Computed values

Formula	Space group	Method	Result
Cu2NaKO4	Cmcm, #63	HSE06 hybrid DFT	calculated band gap 2.48 eV
vacancy-ordered double perovskite HfCs2Br6	-	r²SCAN+rVV10	volume 34.6 Å³/atom
CoO	P4/nmm	r²SCAN linear response, mean field	mean-field Néel temperature by linear response 454 K
K5NaP2	P-6m2	r²SCAN+rVV10	volume 32.1 Å³/atom